DFT results

Compound, System, Theory, Remark, Result
free-standing (100) slab of antipolar orthorhombic (Pbca) Hf0.5Zr0.5O2 with 6 cation layers, "indexed on a 10.0 × 5.2 × 5.1 Å cell, Hf and Zr in alternate planes, with 1 × (3 O replaced by 2 N) on each face per 27 Å² cell", HSE06 on r2SCAN+rVV10 geometries, not checked against measurements; the k-mesh can miss a band edge, electron affinity χ referenced to the bulk CBM on the side with the higher vacuum level 2.60 eV; electron affinity measured from the bulk EC to the lower of the two surface vacuum levels 1.15 eV
a free-standing (011) film of 6 cation layers cut from polar orthorhombic (Pca21) ZrO2, "polar axis c, with 3 H2O taken up on each face and 1 × (H⁺ taken off on the positive face and H⁺ added on the negative face) per 38 Å² cell", r2SCAN+rVV10, not checked against measurements; some molecules are loosely bound and turn easily; sensitive to the arrangement of H; the k-mesh can miss a band edge, Eea relative to the bulk conduction-band edge (positively polarised face) 1.69 eV; bulk-referenced electron affinity (negative polarization face) 2.46 eV
unsupported (100) thin film of fluorite-structured CeO2 (Fm-3m) with 6 cation layers, with 1 × (O added as a peroxide) on each face per 29 Å² cell, HSE06 on r2SCAN+rVV10 geometries, not checked against measurements; the k-mesh can miss a band edge, E_vac − E_CBM(bulk) averaged over both faces 5.21 eV
6-cation-layer unsupported (101) slab of anatase TiO2 (space group I41/amd), "2×1 cell, bare, doped with 1 Mg for Ti and 1 O vacancy per 39 Å² cell, dopants in the middle layers", one-shot HSE06 on r2SCAN+rVV10 orbitals and geometries, not checked against measurements; one-shot gaps come out too wide in this compound; the k-mesh can miss a band edge, electron affinity Eea of the termination with the higher vacuum energy 4.17 eV; electron affinity χ at the face with the lower vacuum level 4.10 eV; theoretical band gap (counting any surface states) 4.3 eV